crystal & system & functional & result \\
\hline
monoclinic hafnium(IV) oxide & Li(i)-Ti(Hf) associate, net spin moment: 0 μB for charge +1, 1 μB for charge 0 & DD-r2SCAN & ΔQ in the one-dimensional configuration coordinate diagram (+1/0) 2.33 amu^½ Å; maximum displacement of any atom between the q = +1 and q = 0 geometries 0.15 Å \\
α-cristobalite SiO2(101) with 4.9 F per nm² & recoil ejection of SiF from the surface, kick 25° from the outward normal at a random open azimuth to the group SiF as a whole, which has 3 Si-O bonds to the surface and whose Si lies 1.45 Å below the highest atom, 1.63 nm² cell at 0 K & r2SCAN & average Si-O bond length to the surface before the kick 1.61 Å; Si-F bond distance internal to the group, pre-kick 1.57 Å; group Bader charge q_Bader before recoil 2.41 e; q_Bader of the kicked Si (before the kick) 3.24 e; average QTAIM charge of the O atoms directly bonded to it before the impulse -1.62 e \\